α-cristobalite SiO2(101) with 4.9 single silanols per nm², band of the bend of OH bonded to Hf and Si (the lower in wavenumber of 2 such; one mode per cell) at the reacting site before the step Hf-O-H* + SiH(NMe2)3 → Hf-O-SiH(NMe2)2* + HNMe2 (earlier: HfCl4 binds at O-H and loses Cl as HCl, then H2O replaces the grafted group's Cl with OH, releasing HCl (three times)), 1.6 nm² cell by PBEsol (remark: such values missed their lab check in r2SCAN+rVV10; less sure, as it couples to atoms that were held) -> harm. freq. 546 1/cm